Computed values

When the (100) facet of NbGa3 (I4/mmm) (7.7 Å thick layer) is calculated with GGA-PBE, the electron work function is 4.39 eV. When the (10-11) facet of GeSb2Te4 (GST-124) (R-3m) (7.3 Å thick layer) is calculated with GGA-PBEsol, the electron work function is 4.56 eV. We ran GGA-PBE on the (001) surface of bcc Fe (Im-3m) (11.3 Å film) and found that its electron work function is 3.90 eV. In the lab, it shows a work function of 4.4 eV ((001) face, approximate value). We ran LDA on the (100) facet of ZrTiSi2 (Pmn2_1) (5.6 Å thick layer) and found that its electron work function is 4.13 eV.